DFT results

PbSi in Pm-3m by PBE => formation energy 0.59 eV/atom
HfNb$_{3}$C$_{2}$N$_{2}$ in P-6m2 by PBE => formation energy -0.96 eV/atom
ScLaSi$_{2}$O$_{7}$ in C2 by PBEsol => formation energy -3.26 eV/atom
PbCdSe$_{2}$ in R-3m by PBEsol => formation energy -0.50 eV/atom
B$_{4}$N$_{3}$P in P-6m2 by PET-MAD-S 1.6 (machine-learned potential) (remark: doubtful: it includes the strain energy of another functional's geometry) => formation energy -0.32 eV/atom
VNbO$_{4}$ in Cmmm by LDA (remark: doubtful: it includes the strain energy of another functional's geometry) => formation energy -2.83 eV/atom
PbAl$_{2}$TiO$_{6}$ in P4/mmm by SevenNet-0+D3(BJ) (machine-learned potential) => formation energy -2.30 eV/atom
Ge$_{2}$SbScS$_{5}$ in P3m1 by r2SCAN (remark: doubtful: it includes the strain energy of another functional's geometry) => formation energy -0.74 eV/atom
ordered AlSe$_{0.5}$S$_{0.5}$ in R3m, R3m ordering, 17% unlike pairs by PET-OMAD-S+D3(BJ) (machine-learned potential) => formation energy -0.74 eV/atom
GdTiO$_{3}$Cl in C2/m by PBE+U => formation energy -3.51 eV/atom
GaAl$_{2}$ in I4/mmm by PET-OMAD-S (machine-learned potential) => formation energy 0.02 eV/atom
ordered Zn$_{0.5}$Cd$_{0.5}$O in P4/mmm by PBE => formation energy -1.05 eV/atom
Ga4Se3S in P3m1 by PBE+rVV10L (remark: doubtful: it includes the strain energy of another functional's geometry) => formation energy -0.58 eV/atom
CdSnO$_{2}$ in P4mm by LDA => formation energy -1.16 eV/atom
Fe$_{3}$PtNi$_{4}$ in P4/mmm by PBEsol => formation energy -0.09 eV/atom
Cs$_{2}$PbSnICl$_{5}$ in Pmmm by PW91 (remark: doubtful: it includes the strain energy of another functional's geometry) => formation energy -1.45 eV/atom
Pd$_{2}$CuSn in Pmm2 by r2SCAN+rVV10 (remark: doubtful: it includes the strain energy of another functional's geometry) => formation energy -0.35 eV/atom
Zr$_{2}$Sn$_{2}$SSe$_{7}$ in Cm by PBE+D3(BJ) => formation energy -0.84 eV/atom
Pt2GeSi in Cm by LDA => formation energy -0.62 eV/atom
LaYAl$_{2}$O$_{6}$ in P-3m1 by PBEsol (remark: doubtful: it includes the strain energy of another functional's geometry) => formation energy -3.26 eV/atom
L21 Ru$_{2}$FeSi by MACE-MPA-0 (machine-learned potential) => formation energy -0.36 eV/atom
Li$_{2}$ScInO$_{4}$ in I-4m2 by r2SCAN => formation energy -2.58 eV/atom
In$_{4}$P$_{2}$AsSb in P-42m by LDA => formation energy -0.16 eV/atom
ScAlGaN$_{3}$ in C2/c by r2SCAN => formation energy -1.20 eV/atom